Calculations on the initial uptake of Mo(CO)6 after the inhibitor aniline (100 Pa; a full layer wherever it stays) on clean W(110) vs. a-Si₃N₄, σ(NH₂) = 4.3 nm⁻², σ(NH) = 4.3 nm⁻² (at 10 Pa precursor) with transition-state theory on rev-vdW-DF2//r²SCAN+rVV10 (no better than guessing on published processes) (remark: this method missed its lab check on sticking probabilities; first steps on ideal surfaces, not a film's selectivity; one patch of a glass that a learned potential made; the slab has a lower form; this approach missed its lab check on selectivity; uptake on W(110) may be too high) yield a log10 of the uptake rate on W(110) over that on Si3N4 (150 °C) of 13.2, a log10 of the uptake rate on W(110) over that on Si3N4 (250 °C) of 11.5 and a log10 of the uptake rate on W(110) over that on Si3N4 (350 °C) of 10.3.